Calculated properties

With PBEsol, we obtain for Cu5Zn (P-3m1) (-2.4% biaxial strain in the (11-20) plane) a cell length a of 2.524 Å, a c of 12.15 Å, a density ρ of 9.264 g cm⁻³, an average distance from each atom to its closest neighbor of 2.474 Å, a minimum first-shell coordination distance d_min of Zn of 2.521 Å and a distance from Zn to its farthest first-shell neighbor of 2.621 Å.